dissociation of adsorbed SiBr3CH3 to adsorbed SiBr3 and CH3 on Sc/Si-terminated ScSi(010) (c < a < b setting); harmonic transition-state theory on RPBE//rev-vdW-DF2 (remark: it probably has a faster way to split; only an estimate, as no saddle converged; a reactant or product has no intact minimum); log10 of the backward rate constant in s⁻¹ (300 °C, per site at unit coverages) 7.8